DFT results

crystal; space group; case; theory; remark; result; experiment
Pt3CoNi8; Pmmm, No. 47; -; DFT (r2SCAN); -; "density of states within about 0.4 eV of the Fermi level 1.064 states/eV per atom; spin polarisation near the Fermi level -70.16 %; largest spin moment on one atom 2.045 μB"; -
SnSi2; Imma; on the lattice of GeSi2; DFT-PBEsol; doubtful; density of states within about 0.2 eV of the Fermi level 0.114 states/eV per atom; -
SiC; R3m; -; PET-OMat-S (machine-learned potential); -; energy of formation -0.1 eV/atom; SiC (phase not stated): formation enthalpy = -15 kcal/mol (298 K)
MgPbSSe; R3m, No. 160; -; SevenNet-0 (machine-learned potential); -; "elastic constant C44 29.13 GPa; Poisson's ratio (Hill average) 0.311; longitudinal speed of sound in a polycrystal 3.948 km/s; transverse speed of sound in a polycrystal 2.066 km/s; elastic Debye temperature 239.1 K"; -
ordered Sn0.125Si0.875; R3, No. 146; (11-20) plane strained biaxially by -3%; PET-OMat-S (machine-learned potential); -; volume 19 Å³/atom; -
TaRuRhCo; Pmmm; -; DFT-PBE; -; lowest optical phonon at the zone centre (negative if imaginary) 127.0 cm⁻¹; -
BaSrZr2O6; Amm2, No. 38; uniaxially strained by +0.75% along [010]; DFT-PBEsol; -; "lattice constant a 8.308 Å; lattice constant b 5.928 Å; lattice constant c 5.881 Å; density 5.772 g/cm³; mean distance to the nearest neighbour 2.212 Å; shortest distance from Sr to its first shell of neighbours 2.703 Å"; -
NbPO5; Cc, No. 9; in the unit cell of NbSbO5; DFT-PBE; -; "mean distance to the nearest neighbour 1.658 Å; mean distance from the P site to its 6 nearest neighbours 2.062 Å"; -
CaPd5; P6/mmm; +1.5% shear strain between [11-20] and [0001]; PET-OMat-S (machine-learned potential); -; "energy relative to the unstrained cell 0.581 meV/atom; shear stress 0.681 GPa"; -
GeSi2O6; C222, No. 21; under 3 GPa; PET-MAD-S 1.6 (machine-learned potential); -; volume 14 Å³/atom; -
AgTlSe2; R-3m, No. 166; -; DFT-PBEsol; -; "density of states within about 0.2 eV of the Fermi level 0.635 states/eV per atom; mean Fermi velocity 5.677 10⁵ m/s; energy relative to the P3m1 structure -40.77 meV/atom"; -
ordered Ta0.5Nb0.5N; Cm, No. 8; (010) plane strained biaxially by -2%; DFT-PBE; -; density of states within about 0.4 eV of the Fermi level 0.515 states/eV per atom; -
BaPb2C2O6F2; R-3m, No. 166; -; HSE06@PBE; -; calculated smallest direct gap 5.335 eV; -
Ba3Ti2SnO9; Cmmm, No. 65; -; rigid-ion Morse (force field); -; lowest optical phonon at the zone centre (negative if imaginary) 94.21 cm⁻¹; -
Ba2TiNbO6; P4/mmm, No. 123; -; PW91; doubtful: it includes the strain energy of another functional's geometry; energy of formation -3.1 eV/atom; -
HfMoN2; P-6m2, No. 187; ε_biax = +1.5% in the (0001) plane, all other strains zero; DFT-PBEsol; -; "mean distance to the nearest neighbour 2.202 Å; shortest distance from Hf to its first shell of neighbours 2.270 Å; longest distance from Hf to its first shell of neighbours 2.270 Å"; -